Simulation summary

Fe₅Co₄Si₃ (#44)
functional: PBEsol
electronic density of states near the Fermi level (within about 0.4 eV): 0.629 states/eV per atom
Voigt–Reuss–Hill shear modulus: 111.7 GPa
isotropic Young's modulus in the Voigt–Reuss–Hill (VRH) scheme: 290.2 GPa
largest local spin magnetic moment μ_spin: 2.693 Bohr magnetons
energy of mixing ΔE_mix (reference states: Fe₃Si and Co₃Si, both in space group Fm3̄m): -73.72 meV atom⁻¹
ν_H: 0.299

TiCuAl₆ (#65)
functional: r2SCAN
electronic density of states near the Fermi level (within about 0.4 eV): 0.323 states/eV per atom

HfTa5N6 (P-3m1), P substituting for N (site 3 of 3), 1 in 24
functional: HSE06
electronic density of states near the Fermi level (within about 0.4 eV): 0.227 states/eV per atom

B1 hafnium carbide, Pd incorporated on the Hf sublattice (Pd_Hf), doped with 25% palladium
functional: r2SCAN
electronic density of states near the Fermi level (within about 0.4 eV): 0.428 states/eV per atom

Ta₃Si₂ (#127), neutral O in an interstitial position (Oᵢ), simulation box of 30 atoms
functional: HSE06
electronic density of states near the Fermi level (within about 0.4 eV): 0.411 states/eV per atom

MgY₄Ga₃ (#123)
functional: HSE06
electronic density of states near the Fermi level (within about 0.4 eV): 0.425 states/eV per atom

Heusler NbRu₂Al, Co incorporated on the Ru sublattice (Co_Ru), 1 out of 16
functional: HSE06
remark: doubtful
electronic density of states near the Fermi level (within about 0.4 eV): 0.217 states/eV per atom

W3Mo (P4/mmm), neutral O interstitial, 32-atom cell
functional: vdW-DF3-opt2
electronic density of states near the Fermi level (within about 0.4 eV): 0.548 states/eV per atom

LaAg₃Al (#107), Ge incorporated on the Al sublattice (Ge_Al), 1 out of 5
functional: HSE06
electronic density of states near the Fermi level (within about 0.4 eV): 0.499 states/eV per atom

MgWRh₆ (#123), Mo incorporated on the W sublattice (Mo_W), 1 out of 4
functional: SOGGA
electronic density of states near the Fermi level (within about 0.4 eV): 0.869 states/eV per atom

Hf₂InN (#166)
functional: HSE06
electronic density of states near the Fermi level (within about 0.4 eV): 0.309 states/eV per atom

Y5Ir2Pb (Fmmm), neutral Y vacancy (site 2 of 3), 32-atom cell
functional: r2SCAN
electronic density of states near the Fermi level (within about 0.4 eV): 0.830 states/eV per atom

TaS₂ (tantalum disulfide), ultrathin sheet
functional: HISS
electronic density of states near the Fermi level (within about 0.4 eV): 0.360 states/eV per atom

Ba2Zn7Al (P-4m2)
functional: r2SCAN
electronic density of states near the Fermi level (within about 0.4 eV): 0.566 states/eV per atom

ordered Zr₀.₅Ti₀.₅Fe (#123), neutral missing Zr atom (v_Zr), simulation box of 32 atoms
functional: r2SCAN
remark: doubtful: the average over energy may be far from the value at the Fermi level itself, and can even change the other way
electronic density of states near the Fermi level (within about 0.4 eV): 0.485 states/eV per atom

Sc₈Ir₂CuAu₃In₂ (#6)
functional: HISS+SOC
electronic density of states near the Fermi level (within about 0.4 eV): 0.429 states/eV per atom

Mg₄Pd₃In (#123), Tl incorporated on the In sublattice (Tl_In), doped with 12.5% thallium
functional: r2SCAN+SOC
electronic density of states near the Fermi level (within about 0.4 eV): 0.320 states/eV per atom

hexagonal Ni₃Sn
functional: vdW-DF3-opt2
electronic density of states near the Fermi level (within about 0.4 eV): 0.824 states/eV per atom

Sc₂CoP (#38)
functional: BLYP
electronic density of states near the Fermi level (within about 0.4 eV): 0.700 states/eV per atom

SrMg₆Ga₂ (#123), Al incorporated on the Mg sublattice (Al_Mg) (site 1 of 3), 1 out of 24
functional: HSE12s
electronic density of states near the Fermi level (within about 0.4 eV): 0.339 states/eV per atom

Pt₃B (#182), S incorporated on the B sublattice (S_B), 1 out of 6
functional: r2SCAN
electronic density of states near the Fermi level (within about 0.4 eV): 0.475 states/eV per atom

BaCa2Au2 (I4/mmm)
functional: vdW-DF2
electronic density of states near the Fermi level (within about 0.4 eV): 0.771 states/eV per atom

CaY₂SnN (#123), neutral B in an interstitial position (Bᵢ), simulation box of 30 atoms
functional: LDA
electronic density of states near the Fermi level (within about 0.4 eV): 0.345 states/eV per atom

TaNb₂Si₂ (#127), neutral missing Ta atom (v_Ta), simulation box of 30 atoms
functional: TM
electronic density of states near the Fermi level (within about 0.4 eV): 0.450 states/eV per atom